PET-OMAD-S (machine-learned potential) predicts that cubic BiPtSc (space group F-43m, #216) has a bulk modulus of 104 GPa.